Calculated properties

Formula, Symmetry, Case, Functional, Remark, Result
Zn2SiO4, I-42d, -, HSE06 with independent particles, -, Abbe number νd calculated with HSE06 bands 53.0; HSE06 high-frequency dielectric constant in the independent-particle approximation 2.90; α_HSE06(193 nm) 12.01 per μm
Ba3MgTe2S3, "P21, #4", (20-1) facet, r²SCAN+rVV10, perhaps lowered by a distortion, surface energy per unit area 0.4 J m-2
AgIr3O8, "Immm, #71", -, DFT (r2SCAN), -, magnetic moment 0.0 Bohr magnetons per atom
Ba3Sc2IrO9, "P-3m1, #164", -, derived from Berry phases for the Born charges (r²SCAN), -, maximum principal value of the scandium Born effective charge tensor 6.55 e
Rb2WO3(TeO3), P213, temperature: 300, Boltzmann equation in the hybrid HSE06, -, "directionally averaged HSE06 κL at 300 K 0.67 W/(m K); smallest principal value of the HSE06 BTE lattice thermal conductivity tensor at 300 K 0.67 W/(m K); κL,max/κL,min at 300 K (HSE06, BTE) 1.00; average phonon linewidth as a percentage of frequency at 300 K from a BTE calculation at the HSE06 level 7.74 %; relative weight of the Wigner coherence term in κ_lat at 300 K (BTE with the HSE06 hybrid functional) 62.39 %"
CuNi3O7, P-1, -, DFT (r2SCAN), -, magnetic moment 0.0 Bohr magnetons per atom
BaSn4, "Cmcm, #63", (041) facet, DFT (r2SCAN), perhaps lowered by a distortion, surface energy per unit area 0.4 J m-2
BeSiS3, "P42/mnm, #136", (101) facet, DFT (r2SCAN), -, surface energy per unit area 0.3 J m-2
Na4MgHgF8, "F-43m, #216", -, DFT (r2SCAN), -, formation energy -2.8 eV per atom
RbErHgCl6, P312, -, r²SCAN+rVV10, -, formation energy -2.0 eV per atom
Sc3AlO, Pm-3m, -, DFT (PBEsol), -, modulus of rigidity 72 GPa; E-modulus 178 GPa
Fe2O3 (ferric oxide), "C2/c, #15", element: Fe, "harmonic phonons (r²SCAN+U, with PBEsol+U's Born charges)", -, RMS displacement of Fe along one axis at 0 K (r2SCAN+U) 0.0394 Å; RMS displacement of Fe along one axis at 298 K (r2SCAN+U) 0.07 Å